B3LYP-D4/C-PCM gives the aqueous cleavage of the Si-O bond of SiF3-OSi(OH)3 (a cluster model of SiO2) by HF2⁻ with NH4⁺ (3 further explicit waters, etchant at 1 mol/L, its parts already together, associative path) (remark: this method missed its lab check) a Gibbs free energy at 25 °C of the upper point relative to the lower point (points taken from the ωB97M-V barrier) of 29.3 kJ mol⁻¹.
r2SCAN predicts that an In atom (neighbours O at 2.07, 2.19, 2.26 and 2.61 Å; nearest metal Zn at 2.89 Å; 2.74 Å from the defect) with the most spin in its sphere at an O vacancy holding one H (charge 0; as H on metal; the missing O was bonded to 1 In, 1 Ga and 1 Zn; nearest metals Ga at 1.8 Å, Zn at 1.9 Å, In at 2.7 Å, Zn at 3.0 Å and Zn at 3.3 Å) in amorphous indium gallium zinc oxide with an atomic ratio of In:Ga:Zn = 2:1:2 (remark: not checked against measurements; a learned potential made the glass; it may ionize in a larger cell; this method's Ga and In couplings were 30 to 70% too small in two measured radicals; the isotropic part lacks core polarization; this form is never the stable one in HSE06) has an isotropic part of the ¹¹⁵In hyperfine tensor of 6523 MHz, a principal ¹¹⁵In hyperfine coupling constant of least magnitude of 6444 MHz, a ¹¹⁵In hyperfine coupling tensor principal component (intermediate in magnitude) of 6448 MHz and a principal ¹¹⁵In hyperfine coupling constant of greatest magnitude of 6676 MHz.
optB88-vdW//rev-vdW-DF2 predicts that the reaction Rh(C2H4)F5* → RhF5* + C2H4* on Rh(111) (remark: this method puts whole depositions too far uphill) has a surface reaction energy ΔE, each adsorbate in its own cell of -0.36 eV.
RPBE gives an O vacancy near the interface of amorphous Al2O3 on amorphous InGaZnO4 (0.4 Å into the amorphous Al2O3 from interface 2, total charge 0, reaction: the O vacancy + H2 → 2 H on its cations) (remark: one path at one site in one model; the H2 is bound to the site; the start is hardly a minimum; not checked against measurements) a forward reaction barrier of 0.05 eV and a reaction energy of -1.04 eV.
optB88-vdW//rev-vdW-DF2 gives CO on Ru(10-15) with 8.9 preadsorbed O atoms per nm² (lateral cell area: 1.35 nm²) (remark: the same calculation in rev-vdW-DF2 missed its lab check on clean surfaces; the search may have missed a lower arrangement of the layer) an adsorption energy ΔE_ads (exothermic negative) of -1.46 eV and a ΔE_ads relative to the clean surface (positive = weaker adsorption) of 0.57 eV.
r2SCAN+rVV10 predicts that a surface O atom (bonded to Si, and to Mo of the adsorbate; 0.2 Å below the adsorbate-free surface's top heavy atom) beside the adsorbed product of the step O-MoCl4* + H2O → O-MoCl3(OH)* + HCl (earlier: MoCl5 binds at O-H and loses Cl as HCl) on (101)-oriented α-cristobalite SiO2 with a single-silanol surface concentration of 4.9 × 10¹⁴ cm⁻² (θ = 0.61 nm⁻²) (remark: the product may have lower forms) has an oxygen–silicon bond length of 1.67 Å and a surface–adsorbate O–Mo bond length of 1.80 Å.
ωB97M-V/C-PCM//B3LYP-D4 gives the cleavage of the Ge–S bond by aqueous OH⁻ in the GeH2(OH)-SGeH3 cluster model of GeS2 (with 3 extra explicit water molecules and 1 M etchant, via an associative route) (remark: this method missed its lab check; no saddle was found, so a constrained structure stands in for it) a G(TS2) − G(separated reactants) for the Ge–S bond-breaking step at 25 °C of 13.7 kJ mol⁻¹.
scalar-relativistic ωB97M-V predicts that a two-atom system of uncharged Zr and Pd in free space (different orbitals for different spins, lowest state found) (remark: unlike r2SCAN's) has a net number of unpaired electrons at 0.45 Å of 2 and a net number of unpaired electrons at 0.5 Å of 2.
HSE06 predicts that a complex of a Ga vacancy and a Sc-on-Ga substitution (VGa–ScGa) in beta-Ga2O3 [C2/m, #12] (at the global minimum of its migration energy profile) (remark: depends on the cell's size; a rival form or path lies close; not checked against measurements) has a lowest principal value of the elastic dipole tensor for q = -3, E_F = E_VBM (positive = expansive) of 2.6 eV, an intermediate principal value of the elastic dipole tensor (positive = expansive) for charge state -3, Fermi level at the VBM of 10.6 eV and a largest elastic dipole eigenvalue at charge -3, Fermi energy at the valence-band maximum (positive if the lattice expands) of 16.8 eV.
r2SCAN gives an In atom (bonded to 5 O; to 6 O without the defect; 2.78 Å from the defect) at an O vacancy holding two H (charge +2; as one H on metal and a hydroxyl; the missing O was bonded to 3 In and 1 Zn; nearest metals Zn at 1.9 Å, In at 2.0 Å, In at 2.3 Å, In at 2.9 Å and Zn at 3.7 Å) in amorphous indium gallium zinc oxide with an atomic ratio of In:Ga:Zn = 1:1:2 (remark: not checked against measurements; a learned potential made the glass; without the cell's charged background, about 0.2 eV higher per unit of positive charge; with the core hole its sign may differ) an initial-state ΔBE(In 1s) vs. the In mean in the defect-free film of 0.03 eV and an initial-state indium 1s core-electron binding energy minus that of the same atom without the defect of 0.21 eV.
ωB97M-V/SMD//B3LYP-D4 with no outer waters gives Si(C6H4O2)(OH)3⁻ (aq) (trigonal bipyramidal, singlet, ligand bound by 2 phenolic O; ligand, in any protonation state: catecholate) a HOMO energy of -7.741 eV, an E(LUMO) (may correspond to a diffuse state) of 0.821 eV, a gas-to-solution transfer energy (continuum solvent model) of -249.6 kJ mol⁻¹ and a dipole moment about the center of mass of 8.33 D.
r2SCAN + T-matrix and Boltzmann transport gives a B-on-Mg substitution (BMg) in MgO (defect charge -1, B in a relaxed off-site position, scattering by free carriers excluded, 1e20 defects per cm³) (remark: this method missed its lab check on dopants that give free carriers; the defect's scattering is probably a little low) a phonon thermal conductivity at 300 K with defect-induced force-constant changes but no mass difference of 35.7 W/m·K.
RPBE on rescaled rev-vdW-DF2 geometries predicts that a single iodine solute atom on a substitutional site 1.9 Å below the (100) surface of palladium (remark: the same calculation in rev-vdW-DF2 missed its lab check on pure metals) has an incorporation energy of I in place of Pd (I supplied by gaseous HI minus ½ H2, displaced atom going to crystalline Pd) of 0.59 eV and a segregation energy E_seg with respect to the same type of site at a depth of 3.9 Å (negative if this site is favoured) of -0.14 eV.
HSE06-D3(BJ)//r2SCAN+rVV10 gives the reaction Ni(SMe2)* + 2 Cl* → Ni vacancy + NiCl2(SMe2)(g) at a top Ni atom (originally bonded to 5 Cl) on NiCl2 (10-14) (A = 1.44 nm² per surface cell) (remark: not checked against measurements) a desorption energy of the etching product of 3.25 eV.
r2SCAN on r2SCAN+rVV10 geometries predicts that a surface Zr atom (bonded to 6 O, and to Cl of the adsorbate; 1.6 Å below the adsorbate-free surface's top heavy atom; one of 2 alike) beside intact adsorbed HfCl4 on hydroxylated monoclinic ZrO2(-111), with 4.5 bridging OH per nm² (coverage 0.75 per nm²) (remark: a bond of the surface opens) has a ground-state Bader charge of Zr of 2.63 e, a QTAIM charge of Zr in the presence of the core hole, including the hole's charge of 2.67 e and a highest minus lowest initial-state Zr 3d5/2 core-level shift (CLS) among like atoms of 0.08 eV.
r2SCAN+rVV10 predicts that Ni substituting for Al at the coincidence interface of NiAl(110) with two sheets of graphene (antisite areal density 1/(1.04 nm²), 9-to-20 surface-cell match at 30° rotation, graphene strained 0.8% and -1.2% to fit) (remark: the same calculation in r2SCAN missed its lab check; an idealized interface, with no sites tried inside the graphene) has a work-of-separation change per antisite atom, Rice–Wang, NiAl fracture surface (embrittling if negative) of 0.00 eV and a ΔW_sep per area (antisite on the NiAl fracture surface) of 0.00 J/m².
transition-state theory on r2SCAN+rVV10 gives TiCl4 adsorbed on a full inhibitor layer of bis(dimethylamino)dimethylsilane (bound by SiMe2(NMe2)2 → SiC4H12N* + C2H6N*; 1.1 per nm²), less one molecule per cell, on clean TiN (100) facet (1.78 nm² surface unit cell, gas-phase pressure of 10 Pa) (remark: not checked against measurements; its electronic state is in doubt; with estimated vibrations) a log₁₀ of the equilibrium fractional surface coverage of the undissociated molecule at 250 °C, reactions excluded of 0.0.
r2SCAN gives wurtzite AlN with Ga on 16.7% of the cation sites and Gd on 16.7% of the cation sites (stress-free, one quasi-random Al32Ga8Gd8N48 cell, single domain) (remark: not checked against measurements) a C11 of 301 GPa, a C12 of 132 GPa, a C13 of 110 GPa, a C33 of 301 GPa and a C44 of 87 GPa.
ωB97M-V without VV10//ωB97X-D3(BJ) gives gaseous BCl(OH) (name: chloro(hydroxo)boron) (remark: not checked against measurements) an orientationally averaged static electronic polarizability of 5.55 Å^3.
rev-vdW-DF2 gives B_Mo in MoSi2(112) (tetragonal, Si-terminated, site depth 3.1 Å) (B shifts off the site during geometry optimization) (remark: this method missed its lab check on pure metals; a host atom moved far off its site; metastable, as the impurity lies lower away from the site) an E_form(B_Mo) with respect to BH3(g) − 3/2 H2(g) and solid Mo of 2.56 eV.
HSE06 + Boltzmann transport with a constant mean free path gives Pt3Tl2 [P63/mmc, #194] (r2SCAN-relaxed structure) (remark: the same calculation in r2SCAN missed its lab check; the mean Hall coefficient's sign depends on the scattering that is assumed) an ordinary R_H (B ∥ a, B → 0, 295 K) of -34.8 ×10⁻¹⁰ m³/C, a low-field ordinary Hall coefficient R_H at 295 K for B ∥ c of 74.5 ×10⁻¹⁰ m³/C and an ordinary Hall effect (OHE) coefficient averaged over orientations at 295 K (weak field, negative for electrons) of 1.65 ×10⁻¹⁰ m³/C.
a collision-limit estimate on CCSD(T)//PBE0-D3(BJ) gives the gas-phase reaction InMe2(dmae) → InMe2 + dmae (dmae: 2-dimethylaminoethoxo) (remark: not checked against measurements) an upper bound on log10(k∞/s⁻¹) at 200 °C of -25.0, an upper bound on log10(k∞/s⁻¹) at 300 °C of -17.0 and an upper bound on log10(k∞/s⁻¹) at 400 °C of -11.4.
scalar-relativistic r2SCAN gives a two-atom system of uncharged Ar and Zn in free space (lowest-energy electronic solution found, vs. two non-interacting atoms) (remark: not checked against measurements) an interatomic potential at 0.5 Å of 1045.9 eV, an interatomic potential at 0.6 Å of 565.6 eV, an interatomic potential at 0.7 Å of 317.7 eV, an interatomic potential at 0.8 Å of 191.1 eV, an interatomic potential at 0.9 Å of 122.0 eV and an interatomic potential at 1 Å of 80.61 eV.
r2SCAN+rVV10 with HSE06 band edges gives the Mn interstitial (Mn(i)) in alpha-GeTe (remark: a lower state may be missing; such peaks were too low in GaN; this method missed its lab check on levels) a PL peak position for radiative electron capture by the +2 charge state of 0.24 eV.
r2SCAN ΔSCF predicts that interstitial Al (Al(i)) in AlN (charge -1, atom: N with 5 Al at 1.80 to 2.07 Å, 1.8 Å from the defect) (remark: such values missed their lab check) has a N 1s BE shift vs. pristine crystal of -0.93 eV, an initial-state N 1s binding-energy shift with respect to the pristine crystal of -0.68 eV and a screening contribution to the N 1s binding-energy shift with respect to the pristine crystal of -0.25 eV.
DD-PBE0 on HSE06 geometries predicts that the vanadium interstitial in Si (charge 0, spin 5/2, about Td symmetry, nucleus: Si with 4 Si at 2.36 Å, 6.09 Å from the atom with the most spin, mean of 24 alike) (remark: the ground state is unsure) has a Voronoi spin population of the atom of 0.010 electrons.
RPBE//rev-vdW-DF2 predicts that the surface dissociation step AlF2I* + * → AlFI* + F* on Al/Co-terminated CoAl(110) (remark: this method puts whole depositions too far uphill; a pose with a barely broken bond is lower; a bond is so stretched that an adsorbate may be little more than its pieces) has a surface reaction energy ΔE, each adsorbate in its own cell of -0.12 eV.
HSE06 predicts that free-standing 2H-WS2 monolayer with an adsorbed N atom (remark: the same atoms are lower as another defect; such values missed their lab check) has a (+/0) CTL above the VBM of 0.34 eV, a (+/0) CTL below the CBM of 2.03 eV, a (+1/0) charge transition level relative to the vacuum level of -5.78 eV, a (0/−) CTL above the VBM of 1.62 eV, a (0/−) CTL below the CBM of 0.74 eV and a (0/-1) charge transition level relative to the vacuum level of -4.49 eV.
rev-vdW-DF2//r2SCAN+rVV10 predicts that the reaction [C5H7O2]* + Mo(PhEt)2 → [C5H7O2]Mo(PhEt)* + PhEt (Mo(PhEt)2 = bis(ethylbenzene)molybdenum) at a full inhibitor layer of acetylacetone (enol) (bound by Hacac + OH* → C5H7O2* + H2O; 3.6 per nm²), less one molecule per cell, on amorphous Al2O3 with 7.2 OH per 100 Å² of surface (slab cell with a surface area of 1.11 nm²) (remark: not checked against measurements; a lower path may exist; crowded by its periodic images; from a constrained structure, not a true saddle; one patch of a glass that a learned potential made; the slab has a lower form) has an activation barrier relative to the adsorbed state of 3.04 eV.
BEEF-vdW on rev-vdW-DF2 geometries predicts that an ordered monolayer of the carboxylic acid C5H10O2 (R-COOH → RCOO* + ½ H2, R = butyl) on adsorbate-free Ta(110) surface (coverage 4.35 molecules nm⁻², 1 per surface cell) (remark: not checked against measurements; a carboxylate has bent over, and binds through its carbon too) has a reaction energy per molecule relative to the uncoated surface and gas-phase molecules (negative = favorable) of -2.99 eV.
r2SCAN with semicore states gives an O atom (bonded to 2 In and 2 Zn at 1.91 to 2.26 Å) in amorphous InGaZnO4 quenched at 3 K/ps (no defects, quench #8) (remark: such values missed their lab check; a learned potential made the glass) a ¹⁷O NMR quadrupolar coupling parameter C_Q of -1.78 MHz.
B2GP-PLYP-D3(BJ)//ωB97X-D3(BJ) gives the gas-phase dissociative ionization e⁻ + Nb(NtBu)(OH) → Nb(NtBu) + OH⁺ + 2 e⁻ (remark: not checked against measurements; a ground state's spin is unsure) a thermochemical threshold at 0 K of 17.82 eV.